Simulation summary

Crystal	Symmetry	System	Functional	Density of states within about 0.2 eV of the Fermi level [states/eV per atom]	Mean Fermi velocity [10⁵ m/s]
TaCu₂In	Fm-3m, No. 225	(110) in-plane biaxial strain of +1%	LDA	0.517	3.372